formula  symmetry  system  theory  result  experimental value
orthorhombic Cu$_{4}$TeS$_{3}$  Pmn2$_{1}$, no. 31  -  r²SCAN  mean atomic volume 19 Å3/atom  -
Mo3B  Cmcm  -  r²SCAN  heat of formation -0.2 eV atom⁻¹  -
chalcopyrite ZnSnAs2  I-42d  temperature: 300, bands: hse06, carriers: electrons, doping: 19  phonons at Γ and the response to a field (r2SCAN)  zero-frequency dielectric constant ε(0) given to AMSET 16.2; ħω_po 30 meV  -
trigonal Rh$_{2}$Au  P$\bar{3}$m1, no. 164  -  Eliashberg theory (on r2SCAN's linear response, with PBEsol's spin-orbit correction)  λ⟨ω²⟩ (r2SCAN, with any SOC correction) 125 meV²; logarithmic average phonon frequency ω$_{log}$ in r2SCAN, including any spin-orbit correction 16.7 meV  -
orthorhombic Ga$_{3}$BO$_{6}$  Pnma, no. 62  -  r²SCAN  mean atomic volume 9 Å3/atom  -
rhombohedral LiOsF$_{6}$  R$\bar{3}$, no. 148  -  Meep, on r2SCAN with the gap of HSE06  wire-grid PER at 193 nm 15.4 dB; wire grid polarizer transmission (193 nm) 33 %  -
rhombohedral Bi$_{2}$GeTe$_{4}$  R$\bar{3}$m, no. 166  -  r2SCAN+D4  heat of formation -0.2 eV atom⁻¹  formation enthalpy = -114 kJ/mol
cubic ferric oxide (Fe$_{2}$O$_{3}$)  Ia$\bar{3}$, no. 206  -  r2SCAN+U  shear modulus 83 GPa; modulus of elasticity in tension 219 GPa  Fe2O3 (hematite, R-3c): shear modulus = 94 GPa, Young's modulus = 275 GPa